First-principles data

Ru2SrBaO6 (space group Amm2) / PBE / density of states within about 0.2 eV of the Fermi level: 0.641 states/eV per atom
Co2LuGeSi (space group I4mm) / PBE / density of states within about 0.2 eV of the Fermi level: 0.569 states/eV per atom / shear modulus (Hill average): 82.48 GPa / Young's modulus (Hill average): 207.3 GPa / elastic constant C11: 230.6 GPa / elastic constant C12: 92.53 GPa / elastic constant C13: 99.84 GPa
Zn4As2S (space group P3m1) / PBE / density of states within about 0.2 eV of the Fermi level: 0.085 states/eV per atom
WTaSi4 (space group Cmmm) / PBE / density of states within about 0.2 eV of the Fermi level: 0.239 states/eV per atom